DFT results

We ran r2SCAN+rVV10 on Bi2Ni2S5 in No. 84 and found that its volume is 20.9 Å³/atom.

We ran r²SCAN on Zr2TiB2 in No. 127 and found that its density is 5.86 g/cm³, its cohesive energy is 6.29 eV/atom and its states at Fermi level is 0.415 per eV per atom.

When CoNiPd2 in P4/mmm is calculated with r²SCAN, the calculated band gap is 0.00 eV.

When Y2FeS4 in No. 62 is calculated with r2SCAN+rVV10, the calculated least direct gap is 0.85 eV.